Computed values

According to rev-vdW-DF2, an ordered monolayer of the carboxylic acid C12H24O3 (R-COOH → RCOO* + ½ H2, R = 11-hydroxyundecyl) on bare Ta(110) (4.35 molecules per nm², 1 per cell) (remark: not checked against measurements; a carboxylate has bent over, and binds through its carbon too) has a reaction energy per molecule relative to the uncoated surface and gas-phase molecules (negative = favorable) of -4.24 eV and an areal reaction energy ΔE/A (uncoated surface and gas as reference, ΔE < 0 favorable) of -18.4 eV/nm².

According to r2SCAN+rVV10 on rev-vdW-DF2 geometries, an ordered monolayer of the thiol C6H6S (R-SH → RS* + ½ H2, R = phenyl) on bare Ni(111) (4.81 molecules per nm², 2 per cell) (remark: not checked against measurements) has a reaction energy per molecule relative to the uncoated surface and gas-phase molecules (negative = favorable) of -2.11 eV and a work function Φ of the uncoated substrate of 5.03 eV.